Nb3S4Se2, two-dimensional crystal / PBE / work function 5.8 eV